{"compound": "intermetallic TiAg", "space_group": "Pmma", "system": "ε_biax = -1.2% in the (010) plane", "method": "PBEsol", "lowest optical phonon at the zone centre (negative if imaginary) [cm⁻¹]": 96.83}
{"compound": "intermetallic Mg4PdAu3Al2", "space_group": "C2", "method": "LAK", "density of states within about 0.4 eV of the Fermi level [states/eV per atom]": 0.310}